{"compound": "H2O2 adsorbed on the bare (111) facet of Al", "system": "coverage 0.91 per nm², reacted: split into OH2 (on Al) and O (on Al), 1 O-O and 1 O-H bonds opened and 1 O-H bond formed", "method": "RPBE", "min. d(O–Al), adsorbate O to surface Al [Å]": 1.87}